DFT results

Formula, Symmetry, Case, Method, "Seebeck coefficient (1e+18 cm⁻³ doping, 600 K) [μV K⁻¹]", "Seebeck coefficient (1e+19 cm⁻³ doping, 600 K) [μV K⁻¹]", "Seebeck coefficient (1e+20 cm⁻³ doping, 600 K) [μV K⁻¹]", "Seebeck coefficient (1e+21 cm⁻³ doping, 600 K) [μV K⁻¹]"
YAuPb, #216, p-type carriers, HSE06 with spin–orbit coupling, -39, -34, 18, 37